First-principles data

Task: estimate the r²SCAN with HSE06 band edges result for a H-for-Si substitution in FeSi-type RuSi (remark: a further charge may be stable; this method missed its lab check).
Answer: highest stable defect charge state -1 e